| Formula | Symmetry | Method | Remark | Result |
|---|---|---|---|---|
| AgRhS2 | R3m | SCAN | doubtful | hole eff. mass (directional harmonic avg.) 1.919 mₑ |
| CsLaTi₂O₆ | C2/m | r2SCAN | doubtful | hole eff. mass (directional harmonic avg.) 1.252 mₑ |
| LaIBr₂ | Cmc2₁ | r²SCAN+D3(BJ) | - | hole eff. mass (directional harmonic avg.) 0.799 mₑ; Γ-point frequency of the computational cell's topmost phonon branch 166.4 cm-1; mixing energy relative to LaI₃ and LaBr₃ in the Cmcm structure 9.020 meV atom⁻¹ |
| YSc₃S₈ | P1 | r2SCAN | - | hole eff. mass (directional harmonic avg.) 0.877 mₑ; Γ-point frequency of the computational cell's topmost phonon branch 525.7 cm-1; mixing energy relative to YS₂ and ScS₂ in the C2/m structure 11.36 meV atom⁻¹ |
| K₃BrCl₂F₆ | C2/m | GAM | doubtful | hole eff. mass (directional harmonic avg.) 4.671 mₑ |
| Na₂HfO₃ | C2/c | r²SCAN+D3(BJ) | doubtful | hole eff. mass (directional harmonic avg.) 2.729 mₑ |
| Ba₄Zn₂AsP₃ | Cm | PBEsol | - | hole eff. mass (directional harmonic avg.) 0.468 mₑ; isotropic shear modulus μ (Hill approximation) 21.55 GPa; polycrystalline Young's modulus (Hill) 55.67 GPa; Γ-point frequency of the computational cell's topmost phonon branch 271.4 cm-1; mixing energy relative to Ba₂ZnAs₂ and Ba₂ZnP₂ in the Ibam structure 1.760 meV atom⁻¹; Poisson's ratio (Voigt–Reuss–Hill average) 0.291 |
| Al4TeS3 | Cm | TASK | doubtful | hole eff. mass (directional harmonic avg.) 0.481 mₑ |
| In₂GaAsSb₂ | P-4m2 | HSE06 | doubtful: the gap is so narrow that the bands may be inverted | hole eff. mass (directional harmonic avg.) 0.049 mₑ |
| Li₂TiCl₆ | R-3 | SG4 | - | hole eff. mass (directional harmonic avg.) 1.602 mₑ |
| InAlPSb | P2221 | TASK | - | hole eff. mass (directional harmonic avg.) 0.219 mₑ |
| Au2CuVTe4 | P-42m | PBEsol | doubtful: the gap is so narrow that the bands may be inverted | hole eff. mass (directional harmonic avg.) 0.280 mₑ |
| Ba3CdO4 | Cmmm | PBEsol | doubtful | hole eff. mass (directional harmonic avg.) 0.840 mₑ |
| NaKTe | F-43m | PBEsol | doubtful | hole eff. mass (directional harmonic avg.) 3.192 mₑ |
| Ag2PbGeCl6 | R3 | r²SCAN+rVV10 | doubtful | hole eff. mass (directional harmonic avg.) 2.571 mₑ |
| ordered Sr₀.₇₅Ca₀.₂₅O | Cmmm | AM05 | - | hole eff. mass (directional harmonic avg.) 0.832 mₑ |